Task: estimate the DFT-r2SCAN result for ZrSnTe₄ (Imma).
Answer: a-axis lattice constant 7.981 Å, lattice constant b 8.311 Å and lattice parameter c 12.15 Å

Task: estimate the DFT-PBEsol result for RhPtPd₆ (P4/mmm).
Answer: a-axis lattice constant 3.866 Å and lattice parameter c 7.737 Å